DFT results

Cs2IrClBr5 (I4mm), (100) surface, 3.7 Å film
functional: HSE06
maximum local spin moment: 0.677 μ_B

BaFeP (No. 129), (100) face, 11.4 Å film
functional: PBEsol
surface energy: 1.09 J/m²

Ba3SiO (No. 74), neutral silicon vacancy, 30-atom cell
functional: r2SCAN+rVV10
net spin magnetisation per cell: 1.926 μ_B
maximum local spin moment: 0.087 μ_B

CsLiCl2 (No. 129), selenium replacing chlorine (6-fold site), 1 in 16
functional: optB88-vdW
remark: doubtful: it includes the strain energy of another functional's geometry
energy of substitution: 3.55 eV

ScAgP2Se6 (No. 163), 2D sheet, 1 layer
functional: HISS
calculated minimum direct band gap: 3.102 eV

FeCoNiAl (No. 216), neutral nickel-on-aluminum antisite, 32-atom cell
functional: HSE06
remark: doubtful
net spin magnetisation per cell: 45 μ_B

TiAl8 (No. 139), (100) face, 8.6 Å film
functional: r2SCAN
remark: doubtful
DOS within ~0.2 eV of EF: 0.596 states/eV per atom

GeSbTe3, arsenic replacing germanium in a sheet, 25% As
functional: HISS
electron work function: 5.16 eV

HgBiAs (No. 160), (11-20) face, 6.0 Å film
functional: r2SCAN
CBM depth below vacuum: 4.29 eV

Co7Pd3 (No. 187)
functional: EAM (force field)
G_VRH: 56.83 GPa
E_Hill: 153.8 GPa
elastic modulus C11: 260.7 GPa
elastic modulus C12: 155.3 GPa
elastic modulus C13: 117.7 GPa
elastic modulus C33: 273.4 GPa

Heusler MnRu2Ga, (110) face, 6.3 Å film
functional: r2SCAN
remark: not the ground state
net spin moment: 0.70 μ_B/atom

SrCaI4 (No. 10), 2D sheet, 2 layers
functional: HSE06+D3
calculated band gap Eg: 4.95 eV